First-principles data

- GeSiS2Se2 (C2): GGA-PBEsol polycrystalline transverse sound velocity 2.013 km s⁻¹, θ_D from the mean sound velocity 228.8 K